Compound & Case & Functional & Result \\
\hline
monoclinic (P21/c) Hf0.5Zr0.5O2 with Sc on 6.25% of the cation sites and compensating vacancies on 1.56% of the O sites & clamped to the polar phase's (111) plane at +1% biaxial strain, in its own lowest orientation, one quasi-random Hf15Zr15Sc2O63 cell & r²SCAN+rVV10 & mean Bader net atomic charge on scandium 2.10 e; mean Bader net atomic charge on hafnium 2.71 e; mean Bader net atomic charge on zirconium 2.67 e; mean Bader net atomic charge on oxygen -1.35 e \\
polar orthorhombic (Pca21) HfO2 with Sc on 6.25% of the cation sites and compensating vacancies on 1.56% of the O sites & (111) film at -2% biaxial strain, one quasi-random Hf30Sc2O63 cell & r²SCAN+rVV10 & mean Bader net atomic charge on scandium 2.11 e; mean Bader net atomic charge on hafnium 2.72 e; mean Bader net atomic charge on oxygen -1.36 e \\
tetragonal (P42/nmc) ZrO2 with Sc on 6.25% of the cation sites and compensating vacancies on 1.56% of the O sites & clamped to the polar phase's (001) plane at -2% biaxial strain, in its own lowest orientation, one quasi-random Zr30Sc2O63 cell & r²SCAN+rVV10 & mean Bader net atomic charge on scandium 2.12 e; mean Bader net atomic charge on zirconium 2.69 e; mean Bader net atomic charge on oxygen -1.35 e \\